DFT results

MnAlSi (Pnma) / DFT (r2SCAN) / B/G ratio: 1.23 / speed of sound (longitudinal): 8.79 km/s / transverse elastic wave velocity v_t: 5.48 km/s / average sound speed v_avg: 6.04 km/s / Debye temperature: 789 K / lower limit of lattice thermal conductivity: 2.1 W m⁻¹ K⁻¹
La2Pd2Si3 (Cmcm, orthorhombic) / DFT (r2SCAN) / real part of the relative permittivity at 633 nm: 6.1 / ε_2 at 633 nm: 18
Ag3SnTe4 (Pmn21) / r2SCAN+rVV10 / barycentre of the filled part of the Te 5s band referenced to the Fermi energy: -11.14 eV / per-atom electron population of the occupied Te(5p) states: 4.5 / barycentre of the filled part of the Te 5p band referenced to the Fermi energy: -2.47 eV
CaBi2TaO8 (Cmmm) / DFT (r2SCAN) / elastic constant C11: 343 GPa / elastic constant C12: 2.8 GPa / elastic constant C13: 96.8 GPa / elastic constant C22: 291 GPa / elastic constant C23: 103 GPa / elastic constant C33: 312 GPa